Computed values

When Y2Pt2O7 (space group Fd-3m) is calculated with r²SCAN, the formation energy is -2.25 eV per atom. When Ba12Zn12PdZrS28 (space group I4/m) is calculated with HSEsol, the formation energy is -1.59 eV per atom.